Computed values

Q: What does B3LYP-D4/C-PCM with no outer waters give for Zr(OH)₅(H₂O)⁻ (aq) (distorted octahedral, singlet)?
A: The min. bond length (Zr-OH) is 2.047 Å, the greatest zirconium–oxygen distance to coordinated OH⁻ is 2.099 Å and the distance between zirconium and the coordinated water oxygen is 2.427 Å.

Q: What does RPBE on rescaled r2SCAN geometries give for RuSi (Pm-3m) (remark: not checked against measurements)?
A: The bulk ballistic conductance per unit area along [1-10] at 300 K is 0.441 ×10¹⁵ S/m².

Q: What does PBEsol give for N replacing C in rocksalt CTa (remark: not checked against measurements)?
A: The trace of the relaxation volume tensor is -0.6 Å^3, the rate of change of formation energy with (001) in-plane biaxial tensile strain is 22 meV/% and the dE_f/dε (uniaxial stress ∥ [100], tensile ε > 0) is 9 meV/%.

Q: What does HSE06 give for threefold-coordinated Si atom bonded to two N and one O, close to the Si₄O₅N₂/Si(001) interface (1.9 Å into the amorphous Si4O5N2 from interface 1, total charge 0, reaction: Si• + HF → Si-F + H) (remark: one path at one site in one model; the bonds that change differ from those named; the released atom ends up bonded, not free; may include a change elsewhere in the stack; not checked against measurements)?
A: The activation energy of the forward reaction is 1.10 eV.

Q: What does transition-state theory on optB88-vdW//r2SCAN+rVV10 give for the reaction MoCl5 → MoCl4* + Cl* at a full inhibitor layer of trimethoxy(propyl)silane (bound by Si(nPr)(OMe)3 → SiC6H15O3* + ½ H2; 1.9 per nm²) on pristine Ru(0001) (1.57 nm² cell, gas at 10 Pa) (remark: not checked against measurements; an unconfirmed saddle; its electronic state is in doubt; the inhibitors move aside, over an unknown barrier; with estimated vibrations)?
A: The activation energy for reaction out of the adsorbed state from the Arrhenius equation at 400 °C is 0.08 eV, the log10 of the rate constant from the adsorbed state in s⁻¹ at 400 °C is 12.6 and the log10 of the one-way (forward) rate per site in s⁻¹ at 400 °C, with no reverse reaction is 4.1.

Q: What does r2SCAN-D4//ωB97X-D3(BJ) give for the gas-phase dissociative electron attachment e⁻ + MoClBr2 → MoBr2 + Cl⁻ (remark: not checked against measurements)?
A: The Eth (thermochemical, 0 K) is 0.45 eV.

Task: estimate the HSE06 on r2SCAN geometries result for O_C at the Si-core 30° Shockley partial in the basal plane of hexagonal CSi (P6₃mc) (4H polytype, Burgers vector 1/3⟨1-100⟩, line along ⟨11-20⟩, glide plane (0001), core structure: glide set, with its core atoms paired along the line, one defect per 12.3 Å of line) (remark: not checked against measurements).
Answer: thermodynamically stable defect charge state at the core, midgap Fermi level 1 e, equilibrium charge state q in the bulk for EF = E_VBM + Eg/2 2 e, core-site defect level (+2/+1) above bulk Ev 1.56 eV, core-site defect level (+1/0) above bulk Ev 1.64 eV, ε(+2/+1) − E_VBM in the bulk 2.12 eV and ε(+1/0) − E_VBM in the bulk 2.33 eV

Q: What does CCSD(T)//PBE0-D3(BJ) give for the gas-phase reaction cyclo[C(CH(CH3)2)CH2CH2CH(CH3)CH2CH] → cyclo[C(C(CH2)(CH3))CH2CH2CH(CH3)CH2CH] + H2 (remark: not checked against measurements)?
A: The molar reaction enthalpy at 298 K is 107.8 kJ mol⁻¹.